Computed values

Within MACE-MPA-0 (machine-learned potential), BaCu2SiS4 (I-42m) is found to have an atomic volume of 21.4 Å3/atom. Within PET-OMAD-S (machine-learned potential), In2SbTe (#123) is found to have an elastic tensor component C44 of 16.05 GPa, a ν_VRH of 0.309, a polycrystalline P-wave velocity of 3.312 km/s, a polycrystalline shear wave velocity of 1.742 km/s and an elastic Debye temperature θ_D of 190.7 K.